{"compound": "fluorine-terminated rutile SnO2(110) at 9.3 F nm⁻²", "system": "reaction Sn* + 4 F* + 2 HNMe2(g) → Sn vacancy + SnF2(NMe2)2(g) + 2 HF(g) at a top Sn atom (originally bonded to 5 O and 1 F), in-plane supercell area: 1.29 nm2", "method": "HSE06-D3(BJ)//r2SCAN+rVV10", "remark": "r2SCAN+rVV10 missed its lab check on which materials etch; sensitive to the slab's thickness", "overall reaction energy, normalized per atom removed [eV]": 6.41}